{"formula": "hexagonal CrMo2WN4", "sg": "P-6m2, hexagonal", "case": "C-on-N substitution (next to 3 Mo and 3 W), 1 of 16 replaced", "xc": "r²SCAN+rVV10", "density of states within about 0.4 eV of the Fermi energy [states/eV per atom]": 0.502}